DFT results

r²SCAN+rVV10 run on As1 Ni2 Y5 [Fmmm, orthorhombic], neutral Yᵢ, calculated in a cell of 32 atoms finished: N(E) within ~0.4 eV of E_F = 0.786 states/eV per atom
HISS run on Al5 Cu7 Ti1 [C2, monoclinic], Zn_Al (next to 6 Cu), on 1 of 10 sublattice sites finished: N(E) within ~0.4 eV of E_F = 0.251 states/eV per atom